Computed values

With MACE-MPA-0 (machine-learned potential), we obtain for SMoO₆ in P4/mmm (remark: without LO-TO splitting) a highest phonon wavenumber at q = 0 (without LO–TO splitting) of 807 cm^-1.